First-principles data

trigonal Ta2Nb2BC(10-10) surface (P-3m1), 10.8 Å film by DFT-LDA => surface energy γ 3.53 J/m2
orthorhombic MgZnO2(010) surface (Pmc2_1), 22.4 Å film by rigid-ion Morse (force field) => surface energy γ 1.22 J/m2
rock salt tantalum carbide(110) surface (Fm-3m), 9.5 Å film by PET-OMat-S (machine-learned potential) => surface energy γ 2.86 J/m2; vs observed: TaC (phase not stated): mean surface energy = 1.29 J/m² (1373 K)
tetragonal perovskite strontium hafnate(100) surface, 8.6 Å film by MACE-MPA-0 (machine-learned potential) => surface energy γ 1.22 J/m2